First-principles data

Pt2NiGe (Fmmm, No. 69) (element: Ge) was studied in r2SCAN, with a core hole, where its mean EB(Ge 3d5/2) with the core hole included equals 29.59 eV and its largest Ge 3d5/2 core-level shift between any two sites equals 0.00 eV.